DFT results

Within LAK ΔSCF on r2SCAN geometries, an O atom (neighbours Zn at 1.87 Å (which has 3 O), Zn at 1.98 Å (4 O), Zn at 2.08 Å (4 O), In at 2.20 Å (3 O); 2.55 Å from the defect) at an O vacancy (charge 0; the missing O was bonded to 3 In and 1 Zn; nearest metals In at 1.5 Å, In at 2.0 Å, Zn at 2.8 Å, In at 2.8 Å and In at 3.3 Å) in low-density a-InGaZnO4 (ρ = 5.24 g/cm³) (remark: not checked against measurements; a learned potential made the glass) is found to have a core-level O 1s binding-energy shift (relative to its element's mean in the defect-free film) of 0.00 eV.